We ran DFT-r2SCAN on Y4ScMg5 (space group P4/mmm) and found that its mean Y Bader volume is 23.7 Å^3, its mean Sc Bader volume is 19.4 Å^3 and its mean Mg Bader volume is 30.9 Å^3.

When Mg$_{2}$PdAu$_{6}$ intermetallic (space group C2/m) is calculated with DFT-r2SCAN, the ρλ along the worst axis is 13.7 ×10⁻¹⁶ Ω m².

We ran DFT-r2SCAN on La8RhIr5 (space group I-4) and found that its mean net atomic charge of La from Bader analysis is 1.33 e, its mean net atomic charge of Rh from Bader analysis is -1.59 e and its mean net atomic charge of Ir from Bader analysis is -1.82 e.

We ran r²SCAN+rVV10 on AuGaSe$_{2}$ (gold gallium selenide) (space group I-42m) and found that its per-atom electron population of the occupied Au(5d) states is 9.6, its occupied Au 5d band center relative to the valence band maximum is -2.99 eV, its per-atom electron population of the occupied Ga(4s) states is 1.1, its occupied Ga 4s band center relative to the valence band maximum is -6.64 eV, its per-atom electron population of the occupied Ga(4p) states is 1.7 and its per-atom electron population of the occupied Se(4p) states is 4.4.

We ran DFT-r2SCAN on Sc$_{5}$Cu$_{2}$ intermetallic (space group C2/c) and found that its unscreened Drude plasma energy is 1.50 eV, its lowest of the three principal unscreened plasma energies is 1.10 eV, its lowest plasmon excitation energy is 12.86 eV, its localised surface plasmon Q factor (−ε$_{1}$/ε$_{2}$) for 633 nm light is 0.11, its solar absorptivity of the opaque material is 45 % and its visible transmittance T$_{vis}$ at a film thickness of 10 nm is 27 %.

We ran r²SCAN+rVV10 on C15H11NO3S (space group P-1) and found that its average volume per atom is 10.3 Å³/atom.

We ran DFT-r2SCAN on cubic FeGe and found that its unscreened Drude plasma energy is 1.53 eV, its lowest plasmon excitation energy is 19.66 eV, its solar absorptivity of the opaque material is 48 %, its visible transmittance T$_{vis}$ at a film thickness of 10 nm is 21 % and its average interband contribution to Im(ε) in the 800–2500 nm range is 30.

When C$_{18}$H$_{28}$FeN$_{14}$O$_{2}$Se$_{2}$ (space group P-1) is calculated with r²SCAN+rVV10, the net magnetization is 0.00 μB per atom.

We ran DFT-r2SCAN on InHfF$_{6}$ (indium hafnium fluoride) (space group Fm-3m) and found that its abs(m$_{spin}$) on In (SOC) is 0.24 μB.

We ran DFT-r2SCAN on Mn$_{2}$Ru$_{3}$Al intermetallic (space group Cmmm) (remark: metallic, and in good metals electrons carry most of the heat) and found that its K/μ is 1.79, its longitudinal sound velocity is 6.36 km/s, its transverse sound velocity is 3.60 km/s, its mean sound speed is 4.00 km/s, its Debye temperature is 502 K and its κ$_{ph}$,min is 1.3 W m-1 K-1.

We ran DFT-r2SCAN on ScMg$_{3}$Rh$_{3}$ intermetallic (space group Cmmm) and found that its N(E$_{F}$) is 0.33 per eV per atom.

When La2Ge3Si (space group Fmmm) is calculated with DFT-r2SCAN, the mean net atomic charge of La from Bader analysis is 1.46 e, the mean net atomic charge of Ge from Bader analysis is -0.78 e and the mean net atomic charge of Si from Bader analysis is -0.58 e.

We ran r²SCAN+rVV10 on C$_{17}$H$_{17}$NO$_{5}$ (space group P-1) and found that its per-atom electron population of the occupied C(2p) states is 2.7, its occupied C 2p band center relative to the valence band maximum is -4.84 eV, its per-atom electron population of the occupied H(1s) states is 0.7, its occupied H 1s band center relative to the valence band maximum is -5.21 eV, its per-atom electron population of the occupied O(2p) states is 4.5 and its occupied O 2p band center relative to the valence band maximum is -3.61 eV.

When CoMn2V3(PO4)6 (space group P1) is calculated with r²SCAN+U, the per-atom electron population of the occupied Co(3d) states is 7.1, the occupied Co 3d band center relative to the valence band maximum is -2.25 eV, the per-atom electron population of the occupied Mn(3d) states is 5.1, the occupied Mn 3d band center relative to the valence band maximum is -2.81 eV, the per-atom electron population of the occupied V(3d) states is 2.9 and the occupied V 3d band center relative to the valence band maximum is -4.13 eV.

We ran DFT-r2SCAN on ThAgAsO (space group P4/nmm) and found that its hole eff. mass (ab plane) is 0.18 m_e and its effective hole mass along the crystallographic c axis is 0.57 m_e.

We ran DFT-r2SCAN on La2TeO5 (space group P21/c) and found that its mean La Bader volume is 18.6 Å^3, its mean Te Bader volume is 17.5 Å^3 and its mean O Bader volume is 14.7 Å^3.